Computed values

(010)-oriented marcasite-type RuSb2 surface in Pnnm, 13.3 Å thick / r²SCAN / surface energy γ: 1.19 J/m2
Co2Ni2AlIn3 in I4mm / GGA-PBEsol / density: 8.985 g cm⁻³ / average nearest-neighbour interatomic distance: 2.595 Å / unit cell dimension a: 4.311 Å / cell parameter along the c axis: 12.07 Å / In–neighbour distance averaged over the 8 closest atoms: 2.648 Å / Al–neighbour distance averaged over the 8 closest atoms: 2.585 Å
GaAl3B2N6 in Cm / GGA-PBE / formation energy: -0.92 eV per atom
Ta3SiGe4 in P-43m / r²SCAN / average volume per atom: 24.1 A^3/atom
(100)-oriented Hf2Ni2Al surface in P4/mbm, 3.5 Å thick / LDA (remark: doubtful: it includes the strain energy of another functional's geometry) / surface energy γ: 2.67 J/m2
(010)-oriented CuSe2 surface in Pnnm, 18.7 Å thick / r2SCAN+rVV10 / electronic DOS in a window of about ±0.2 eV centered on the Fermi energy: 0.514 states/eV per atom
Nb6Fe7 in R-3m / r²SCAN (remark: doubtful) / formation energy: -0.02 eV per atom
FeCo3 in Pm-3m, (111) surface, 8.0 Å film / r²SCAN / electronic DOS in a window of about ±0.2 eV centered on the Fermi energy: 0.835 states/eV per atom / degree of spin polarisation around EF: -73.62 % / maximum local spin moment: 2.991 μ_B